Computed values

## BaAs in No. 12
PET-OMAD-S (machine-learned potential) results
B_0: 33 GPa

## ordered Mg0.25Cd0.5Zn0.25S in No. 25
DFT (PBEsol) results
B_0: 64 GPa

## LaAgGaIn in No. 216
DFT (PBEsol) results
B_0: 70 GPa

## P2Te5 in No. 12
rVV10 results
B_0: 27 GPa

## ordered Sn0.5Si0.5S2 in No. 82
PET-OMAD-S (machine-learned potential) results
B_0: 19 GPa

## Zn5S2Se2Te in Imm2
Stillinger-Weber (force field) results
B_0: 87 GPa

## ordered Sc0.5Ga0.125Al0.375N in No. 160
PET-MAD-S 1.6 (machine-learned potential) results
B_0: 231 GPa

## NbV2Al in I4/mmm
HSE03 results
B_0: 164 GPa